r2SCAN run on amorphous phase of In-Ga-Zn-O with 2:1:2 cation stoichiometry, In atom (bonded to 6 O; 2.50 Å from the defect) at interstitial H (charge +1; as a hydroxyl; nearest metals In at 2.5 Å, In at 2.5 Å, In at 2.7 Å, Zn at 3.0 Å and In at 3.3 Å) (remark: not checked against measurements; a learned potential made the glass; without the cell's charged background, about 0.2 eV higher per unit of positive charge; with the core hole its sign may differ) finished: initial-state contribution to the In 1s binding energy shift from the average over In atoms in the defect-free film = 0.00 eV, defect-induced initial-state shift in the In 1s binding energy of the same atom = 0.27 eV
r2SCAN run on amorphous indium-zinc oxide (5:1 In:Zn), In atom (bonded to 5 O and 1 H; to 5 O without the defect; 1.82 Å from the defect) at an O vacancy holding one H (charge -1; as H on metal; the missing O was bonded to 3 In; nearest metals In at 1.8 Å, In at 2.1 Å, In at 2.4 Å, In at 3.4 Å and In at 3.6 Å) (remark: not checked against measurements; a learned potential made the glass; it may ionize in a larger cell; metals trap two of the electrons, and in HSE06 such forms are almost never as stable as charge +1; without the cell's charged background, about 0.2 eV higher per unit of positive charge; with the core hole its sign may differ) finished: initial-state contribution to the In 1s binding energy shift from the average over In atoms in the defect-free film = 0.67 eV, defect-induced initial-state shift in the In 1s binding energy of the same atom = 0.49 eV
r2SCAN run on amorphous In-Ga-Zn oxide (In:Ga:Zn = 3:1:1), In atom (neighbours O at 2.12, 2.17, 2.19, 2.21 and 2.40 Å; H at 1.91 Å; nearest metal In at 3.12 Å; 1.91 Å from the defect) at an O vacancy holding two H (charge 0; as two H on metals; the missing O was bonded to 3 In and 1 Zn; nearest metals In at 2.1 Å, In at 2.1 Å, Zn at 2.3 Å, In at 2.5 Å and Zn at 2.9 Å) (remark: not checked against measurements; a learned potential made the glass; with the core hole its sign may differ) finished: initial-state contribution to the In 1s binding energy shift from the average over In atoms in the defect-free film = 0.18 eV, defect-induced initial-state shift in the In 1s binding energy of the same atom = 0.28 eV
r2SCAN run on amorphous indium-zinc oxide (1:1 In:Zn), In atom (bonded to 4 O; 3.82 Å from the defect) at an O vacancy holding one H (charge +1; as H on metal; the missing O was bonded to 3 In and 1 Zn; nearest metals Zn at 1.8 Å, In at 2.2 Å, In at 2.3 Å, In at 2.8 Å and In at 2.9 Å) (remark: not checked against measurements; a learned potential made the glass; without the cell's charged background, about 0.2 eV higher per unit of positive charge; with the core hole its sign may differ) finished: initial-state contribution to the In 1s binding energy shift from the average over In atoms in the defect-free film = -0.08 eV, defect-induced initial-state shift in the In 1s binding energy of the same atom = -0.09 eV
r2SCAN run on amorphous indium-gallium oxide (3:1 In:Ga), In atom (bonded to 5 O; 2.83 Å from the defect) at an O vacancy holding one H (charge +1; as H on metal; the missing O was bonded to 3 In; nearest metals In at 2.2 Å, In at 2.5 Å, In at 2.6 Å, In at 2.8 Å and Ga at 3.0 Å) (remark: not checked against measurements; a learned potential made the glass; without the cell's charged background, about 0.2 eV higher per unit of positive charge; with the core hole its sign may differ) finished: initial-state contribution to the In 1s binding energy shift from the average over In atoms in the defect-free film = 0.10 eV, defect-induced initial-state shift in the In 1s binding energy of the same atom = 0.18 eV
r2SCAN run on amorphous phase of In-Ga-Zn-O with 3:2:1 cation stoichiometry, In atom (neighbours O at 2.14, 2.14, 2.15, 2.40 and 2.49 Å; H at 1.80 Å; nearest metal In at 3.16 Å; 1.8 Å from the defect) at an O vacancy holding one H (charge +1; as H on metal; the missing O was bonded to 3 In; nearest metals In at 2.0 Å, In at 2.5 Å, In at 3.2 Å, In at 3.3 Å and Ga at 3.5 Å) (remark: not checked against measurements; a learned potential made the glass; without the cell's charged background, about 0.2 eV higher per unit of positive charge; with the core hole its sign may differ) finished: initial-state contribution to the In 1s binding energy shift from the average over In atoms in the defect-free film = 0.18 eV, defect-induced initial-state shift in the In 1s binding energy of the same atom = 0.34 eV
r2SCAN run on amorphous indium-zinc oxide (2:1 In:Zn), In atom (bonded to 5 O; 2.54 Å from the defect) at interstitial H (charge +1; as a hydroxyl; nearest metals In at 2.5 Å, In at 2.6 Å, Zn at 2.7 Å, In at 2.8 Å and Zn at 2.9 Å) (remark: not checked against measurements; a learned potential made the glass; without the cell's charged background, about 0.2 eV higher per unit of positive charge; with the core hole its sign may differ) finished: initial-state contribution to the In 1s binding energy shift from the average over In atoms in the defect-free film = 0.15 eV, defect-induced initial-state shift in the In 1s binding energy of the same atom = -0.05 eV
r2SCAN run on amorphous phase of In-Ga-Zn-O with 10:1:1 cation stoichiometry, In atom (bonded to 6 O; 3.74 Å from the defect) at an O vacancy holding one H (charge -1; as H on metal; the missing O was bonded to 4 In; nearest metals In at 1.7 Å, In at 1.9 Å, In at 2.6 Å, In at 2.6 Å and In at 4.0 Å) (remark: not checked against measurements; a learned potential made the glass; it may ionize in a larger cell; metals trap two of the electrons, and in HSE06 such forms are almost never as stable as charge +1; without the cell's charged background, about 0.2 eV higher per unit of positive charge; with the core hole its sign may differ) finished: initial-state contribution to the In 1s binding energy shift from the average over In atoms in the defect-free film = -0.23 eV, defect-induced initial-state shift in the In 1s binding energy of the same atom = 0.11 eV
r2SCAN run on amorphous phase of In-Ga-Zn-O with 2:1:1 cation stoichiometry, In atom (bonded to 5 O; 2.69 Å from the defect) at interstitial H (charge -1; as H on metal; nearest metals In at 1.8 Å, In at 2.7 Å, Zn at 2.8 Å, Zn at 2.9 Å and Zn at 3.5 Å) (remark: not checked against measurements; a learned potential made the glass; usually not the lowest form at this charge; without the cell's charged background, about 0.2 eV higher per unit of positive charge; with the core hole its sign may differ) finished: initial-state contribution to the In 1s binding energy shift from the average over In atoms in the defect-free film = 0.16 eV, defect-induced initial-state shift in the In 1s binding energy of the same atom = 0.16 eV
r2SCAN run on amorphous In-Ga oxide (In:Ga = 1:1), In atom (with a share of the trapped electrons; neighbours O at 2.07, 2.09, 2.18 and 2.40 Å; nearest metal In at 2.66 Å; 2.68 Å from the defect) at interstitial H (charge -1; as a hydroxyl; nearest metals Ga at 2.3 Å, Ga at 2.6 Å, In at 2.6 Å, Ga at 2.6 Å and In at 2.7 Å) (remark: not checked against measurements; a learned potential made the glass; metals trap two of the electrons, and in HSE06 such forms are almost never as stable as charge +1; includes a lasting rearrangement of the glass; without the cell's charged background, about 0.2 eV higher per unit of positive charge; with the core hole its sign may differ) finished: initial-state contribution to the In 1s binding energy shift from the average over In atoms in the defect-free film = -0.02 eV, defect-induced initial-state shift in the In 1s binding energy of the same atom = 0.00 eV
r2SCAN run on amorphous phase of In-Ga-Zn-O with 1:4:1 cation stoichiometry, In atom (bonded to 4 O; 3.16 Å from the defect) at interstitial H (charge +1; as a hydroxyl; nearest metals Ga at 2.4 Å, Ga at 2.4 Å, Ga at 2.8 Å, Zn at 3.0 Å and Ga at 3.1 Å) (remark: not checked against measurements; a learned potential made the glass; without the cell's charged background, about 0.2 eV higher per unit of positive charge; with the core hole its sign may differ) finished: initial-state contribution to the In 1s binding energy shift from the average over In atoms in the defect-free film = 0.69 eV, defect-induced initial-state shift in the In 1s binding energy of the same atom = 0.02 eV
r2SCAN run on amorphous indium-gallium oxide (2:1 In:Ga), In atom (bonded to 5 O; 3.94 Å from the defect) at an O vacancy holding one H (charge +1; as H on metal; the missing O was bonded to 2 In and 1 Ga; nearest metals In at 1.9 Å, Ga at 2.0 Å, In at 2.5 Å, In at 3.4 Å and In at 3.4 Å) (remark: not checked against measurements; a learned potential made the glass; without the cell's charged background, about 0.2 eV higher per unit of positive charge; with the core hole its sign may differ) finished: initial-state contribution to the In 1s binding energy shift from the average over In atoms in the defect-free film = -0.23 eV, defect-induced initial-state shift in the In 1s binding energy of the same atom = 0.09 eV